Simulation summary

## CaLaON [F-43m]
a learned potential, quasi-harmonic to first order, on a structure that the potential relaxed and DFT didn't results
direction-averaged linear CTE at room temperature (MLIP): 10.9 ×10⁻⁶ K⁻¹
average linear CTE (300–1000 K, MLIP): 11.8 ×10⁻⁶ K⁻¹
Grüneisen γ (300 K, ML potential): 1.59
MLIP-predicted isochoric thermal pressure coefficient at room temperature: 3.48 MPa/K
linear thermal expansion coefficient along the a axis at room temperature from a machine-learning potential: 10.9 ×10⁻⁶ K⁻¹
α$_b$ (300 K, MLIP): 10.9 ×10⁻⁶ K⁻¹

## monoclinic K$_2$NbO$_3$(OH) [Cm]
PBEsol results
volume per atom: 13.2 Å3/atom

## hexagonal YbBeSi [P6$_3$/mmc]
r2SCAN results
volumetric mass density: 6.63 g/cc
decomposition energy (negative if stable): 3 meV/atom
crystal binding energy relative to isolated atoms: 4.02 eV per atom
density of states at the Fermi energy: 1.44 per eV per atom

## trigonal Ni$_2$Ga$_3$ [P-3m1]
r2SCAN results
electrical resistivity of a square nanowire 8 nm wide at room temperature (r2SCAN): 18.9 μΩ cm